Simulation summary

Compound  System  Functional  Remark  Result
Ge-doped β-Ga2O3 (C2/m, 2.5% of Ga sites substituted, 9.5×10²⁰ cm⁻³)  dopants: neutral and periodic, site neighbors: 4 O, lattice: undoped r2SCAN, site symmetry: m, SOC: off  LAK on r2SCAN geometries  not checked against measurements; another form is close in energy, and other methods may prefer it  number of free electrons per dopant 1
P6_3mc GaN with a substitutional Si_Ga concentration of 6.1×10²⁰ cm⁻³ (1.39% of Ga sites)  neutral dopants arranged periodically, fixed undoped r2SCAN cell, without spin-orbit interaction  TASK on r2SCAN geometries  not checked against measurements  number of free electrons per dopant 1
GaN (P63mc) with O on 2.78% of the N sites (1.2×10²¹ cm⁻³)  periodic array of neutral dopants, at the undoped r2SCAN lattice, no spin-orbit coupling  HSE06 on r2SCAN geometries  not checked against measurements  number of free electrons per dopant 1; computed band gap of the undoped host 3.199 eV
P6_3mc GaN with a substitutional O_N concentration of 9.2×10²⁰ cm⁻³ (2.08% of N sites)  neutral dopants arranged periodically, fixed undoped r2SCAN cell, without spin-orbit interaction  LAK on r2SCAN geometries  not checked against measurements  number of free electrons per dopant 1
P63mc 4H-SiC with 0.781% substitution of Si by As (3.8×10²⁰ cm⁻³)  ordered array of neutral impurities on quasi-cubic (k) sites, 4 nearest-neighbor C, pure host's r2SCAN lattice, local symmetry 3m, spin-orbit coupling neglected  r²SCAN  not checked against measurements; another form is close in energy, and other methods may prefer it  number of free electrons per dopant 1
heavily Te-doped Si3Ge (P-4m2) with 6.25% substitution on the Ge sublattice (7.5×10²⁰ cm⁻³)  ordered alloy supercell, periodic charge-neutral doping, pristine r2SCAN lattice constants, SOC not included  r²SCAN  not checked against measurements  number of free electrons per dopant 2
3C-SiC (F-43m) with Bi on 3.12% of the C sites (1.5×10²¹ cm⁻³)  periodic array of neutral dopants, at the undoped r2SCAN lattice, no spin-orbit coupling  HSE06 on r2SCAN geometries  not checked against measurements  number of free electrons per dopant 1; computed band gap of the undoped host 2.223 eV
Zr-doped InGaZnO4 (R3m, 25% of Ga sites substituted, 3.1×10²¹ cm⁻³)  non-SOC calculation, crystal with distinct Ga and Zn layers, ordered array of charge-neutral dopants, undoped lattice constants from r2SCAN  r²SCAN  not checked against measurements  number of free electrons per dopant 1
4H-SiC (P63mc) with As on 2.78% of the C sites (1.3×10²¹ cm⁻³)  periodic array of neutral dopants, site beside 4 Si (hexagonal), at the undoped r2SCAN lattice, site symmetry 3m, no spin-orbit coupling  r²SCAN  not checked against measurements; another form is close in energy, and other methods may prefer it  number of free electrons per dopant 1
S-site-doped 2H-WS2 (P63/mmc) with an atomic ratio Cl/(S + Cl) of 1.56% (5.7×10²⁰ cm⁻³)  bulk layered structure, periodically repeated neutral impurities, r2SCAN+rVV10 lattice of the pure host, spin-orbit coupling not included  r2SCAN on r2SCAN+rVV10 geometries  not checked against measurements; one dopant per cell can't show mixed charge states  number of free electrons per dopant 1
Si3Ge (P-4m2) with As on 2.08% of the Ge sites (2.5×10²⁰ cm⁻³)  ordered alloy, periodic array of neutral dopants, at the undoped r2SCAN lattice, no spin-orbit coupling  r²SCAN  not checked against measurements  number of free electrons per dopant 1
GaAs (space group F-43m) doped with Se to 1.4×10²¹ cm⁻³ (6.25% substitution of As)  neutral dopants arranged periodically, fixed undoped r2SCAN cell, without spin-orbit interaction  r²SCAN  not checked against measurements  number of free electrons per dopant 1
Br-doped β-Ga2O3 (C2/m, 2.78% of O sites substituted, 1.6×10²¹ cm⁻³)  periodic array of neutral dopants, site beside 3 Ga (1 of them tetrahedral), at the undoped r2SCAN lattice, no spin-orbit coupling  TASK on r2SCAN geometries  not checked against measurements; forms that distort the whole host were lower  number of free electrons per dopant 1
Ge-doped InGaZnO4 (R3m, 25% of Zn sites substituted, 3.1×10²¹ cm⁻³)  non-SOC calculation, crystal with distinct Ga and Zn layers, ordered array of charge-neutral dopants, undoped lattice constants from r2SCAN  LAK on r2SCAN geometries  not checked against measurements  number of free electrons per dopant 2
7.6×10²⁰ cm⁻³ N-doped SiC (polytype 3C, F-43m, C-site dopant fraction 1.56%)  neutral dopants arranged periodically, fixed undoped r2SCAN cell, without spin-orbit interaction  LAK on r2SCAN geometries  not checked against measurements  number of free electrons per dopant 1
Si3Ge (P-4m2) doped with 2.5×10²⁰ cm⁻³ phosphorus (0.694% of the Si sites)  ordered alloy, periodic array of neutral dopants, site beside 4 Si, at the undoped r2SCAN lattice, site symmetry -42m, no spin-orbit coupling  LAK on r2SCAN geometries  not checked against measurements; another form is close in energy, and other methods may prefer it  number of free electrons per dopant 1